Simulation summary

OsAs12O20 (space group I23) by HSE06 => theoretical VBM–CBM gap 1.90 eV
Hf6CoGa2 (space group P-62m) by r²SCAN => average volume per atom 19.1 Å³ per atom